Computed values

| Crystal | Symmetry | Case | Method | Remark | Smallest-magnitude principal value of the ¹⁸¹Ta hyperfine coupling tensor [MHz] | Principal ¹⁸¹Ta HFCC (second largest in magnitude) [MHz] | Principal ¹⁸¹Ta hyperfine coupling constant (largest in magnitude) [MHz] |
|---|---|---|---|---|---|---|---|
| zinc-blende SiGe | F-43m | Ta on Si's site, an ordered alloy, charge 0, spin 1/2, about D2d symmetry, nucleus: Ta with 4 Ge at 2.53 Å, part of the defect and with the most spin | HSE | transition-metal guests' couplings missed their lab check; much of the isotropic part may be the PAW potential's error; the PAW potential made test molecules' isotropic parts too large; the orbital term is left out, and may be large; the isotropic part lacks core polarization; in a test radical the isotropic part was over 25% off the all-electron value | -65.7 | -65.7 | -207 |
| monoclinic ZrO2 | P2_1/c, #14 | pair made of a H interstitial defect and substitutional Ta on the Zr site, charge -1, spin 1/2, about C1 symmetry, nucleus: Ta with 1 H at 1.81 Å and 7 O at 2.07 to 2.32 Å, part of the defect and with the most spin | HSE | transition-metal guests' couplings missed their lab check; much of the isotropic part may be the PAW potential's error; the PAW potential made test molecules' isotropic parts too large; the orbital term is left out, and may be large; the isotropic part lacks core polarization; in a test radical the isotropic part was over 25% off the all-electron value | -401 | -455 | -629 |